First-principles data

In experiments on CoP3 (Im-3), the density is 4.41 g/cm³ (skutterudite, 298 K, X-ray density). CoP3 (Im-3) was studied in r²SCAN, where its density equals 4.44 g/cm³, its cohesive energy (E_coh) equals 4.23 eV/atom and its density of states at the Fermi energy equals 0.015 per eV per atom.